Computed values

1. HfZrMoAu in P4/nmm: r2SCAN density 12.32 g/cm³, cohesive energy 5.65 eV/atom, states at Fermi level 0.725 per eV per atom